DFT results

- amorphous HfO2 with 6.7 OH per nm², HfCl4 adsorbed on a full inhibitor layer of phenylphosphonic acid (bound by PhPO3H2 + OH* → PC6H5O3* + H* + H2O; 3.3 per nm²), 1.19 nm² cell, gas at 10 Pa: transition-state theory on HSE06-D3(BJ)//r2SCAN+rVV10 (remark: not checked against measurements; it binds more strongly between the inhibitors; one patch of a glass that a learned potential made; rates may be too high at low temperature; with estimated vibrations) base-10 logarithm of the equilibrium fractional coverage of the intact adsorbate at 250 °C, without reactions -2.9